Simulation summary

We ran RPBE on r2SCAN geometries on Ge solute in hexagonal ZrB2 (P6/mmm) (rich limits set by the pure elements or spontaneous vacancies, ignoring other compounds) (remark: the same calculation in r2SCAN missed its lab check; may not be converged with the cell's size; this route is in doubt) and found that its equilibrium activation energy Q for diffusion via Zr vacancies in the Zr-rich limit, measured from its lowest-energy site is 12.94 eV and its activation energy for Zr-vacancy-mediated diffusion at equilibrium under B-rich conditions, referenced to the most stable site is 5.75 eV. We ran RPBE at r2SCAN's lattice on B on Al's site next to C on N's site in wurtzite AlN (P63mc) (charge +2, Cs symmetry, local vibrational mode: the 2nd highest of 2) and found that its vibrational frequency in the harmonic approximation is 1008 cm⁻¹. When the reaction Ru(Me-amd)2(CO)2* → Ru(Me-amd)2(CO)* + CO* on Ru(0001) precovered with 4.4 C2H5 per nm² (1.59 nm² cell, Me-amd: N,N'-dimethylacetamidinate) is calculated with harmonic transition-state theory on r2SCAN+rVV10//rev-vdW-DF2 (remark: the same calculation in rev-vdW-DF2 missed its lab check on clean surfaces' barriers; the barrier may be too high, as the path starts above the reactants' lowest state; the layer rearranges into a higher form than its reference, and a lower one may exist; the search may have missed a lower arrangement of the layer; may be too fast, as any rise to the separated fragments isn't counted), the log10 of the unblocked reaction probability per gas-surface encounter at 300 °C (no blocking by the layer) is 0.0. When the reaction SiH2I2* → SiHI2* + H* on Co/Si-terminated CoSi(100) precovered with 5.1 I per nm² (1.17 nm² cell) is calculated with harmonic transition-state theory on optB88-vdW//rev-vdW-DF2 (remark: the same calculation in rev-vdW-DF2 missed its lab check on clean surfaces' barriers; the layer rearranges into a higher form than its reference, and a lower one may exist; the search may have missed a lower arrangement of the layer; any barrier to entering the layer is left out), the log10 of the unblocked reaction probability per gas-surface encounter at 300 °C (no blocking by the layer) is -4.8. When the reaction O-H* + SnEt4 → O-SnEt3* + C2H6 (first ligand exchange) on hydroxylated rutile SnO2(110) with terminal OH at 4.7 nm⁻² and bridging OH at 4.7 nm⁻² (1.29 nm² cell) is calculated with transition-state theory on r2SCAN+rVV10 (remark: this method missed its lab check on barriers; other bonds change too; sensitive to the slab's thickness), the lg(k/s⁻¹), adsorbed state → TS, at 100 °C is -0.6, the lg(k/s⁻¹), adsorbed state → TS, at 200 °C is 2.2, the lg(k/s⁻¹), adsorbed state → TS, at 300 °C is 4.1 and the lg(k/s⁻¹), adsorbed state → TS, at 400 °C is 5.3. We ran r2SCAN+rVV10 with HSE06 band edges on Er on Mo's site in 2H-MoTe2 (P63/mmc) (with the pure elements as reservoirs) (remark: the guest's 4f shell is frozen; not checked against measurements) and found that its energy of defect formation with the Fermi level at the gap centre is -0.84 eV and its stable charge state q at midgap E_F is -1 e. When a pair made of F incorporated on the O sublattice and Hf incorporated on the Si sublattice in α-quartz SiO2 (P3221) (net spin 1 μB at charge 0 and 0 μB at charge -1, in a metastable form at charge 0) is calculated with DD-r2SCAN (remark: one charge is never the lowest (negative U); it has rearranged away from the named sites; such values missed their lab check), the vertical emission energy for radiative electron capture at charge state 0 is 0.92 eV, the vertical optical ionization energy, electron to the conduction band, initial charge state -1 is 6.48 eV, the vertical emission energy for recombination of a valence band hole with the defect in charge state -1 is 4.10 eV and the Franck-Condon photoionization energy for hole release from charge 0 is 9.66 eV. When adsorbed H2 on Si-terminated TaSi2(10-12) carrying 9.2 pre-adsorbed Cl per nm² (1.53 nm² cell) is calculated with rev-vdW-DF2 (remark: may include a further rebuilding of the surface; the layer is metastable; a rough estimate, and no saddle), the barrier to passage of the molecule through the surface layer, measured from the gas phase is 0.65 eV. We ran ωB97M-V//r2SCAN+rVV10 on the reaction YCl3(CH3CN)2* + 3 H* (on O) → Y vacancy holding 3 H + YCl3(CH3CN)2(g) at a top Y atom (originally bonded to 5 O) on bare bixbyite Y2O3(111) surface (1.94 nm² cell) (remark: not checked against measurements; a state may be metastable) and found that its energy to desorb the etch product is 6.44 eV. When a pair made of Mg incorporated on the Si sublattice and a Si antisite on the C site in 4H-SiC (on the quasi-cubic site of C and the quasi-cubic site of Si, net spin 1 μB at charge +3 and 2 μB at charge +2) is calculated with r2SCAN (remark: it has rearranged away from the named sites; one charge is never the lowest (negative U); one vibration describes it poorly; such barriers missed their lab check, and real ones can be far lower), the E_b,n (classical, CC diagram, q = +3 before capture) is 2.09 eV, the Marcus barrier for electron capture in charge state +3 is 0.66 eV and the Marcus hole-capture barrier, q = +2 is 0.04 eV. We ran rev-vdW-DF2 on the reaction RhO(MeCp)* → Rh(MeCp)* + O* on Rh(100) (remark: this method missed its lab check; a bond is so stretched that an adsorbate may be little more than its pieces) and found that its activation energy (E_a) relative to the adsorbed reactant state is 0.34 eV. When an ordered monolayer of the alcohol C8H18O (R-OH → RO* + H*, R = octyl, H* on a surface anion) on bare β-Ga2O3(010) (1.46 molecules per nm², 1 per cell) is calculated with BEEF-vdW on rev-vdW-DF2 geometries (remark: this kind of calculation missed its lab check; such changes were mostly too negative; includes a rearrangement of the surface), the work function shift ΔΦ on coating (vacuum-level step, excluding band bending) is -0.52 eV.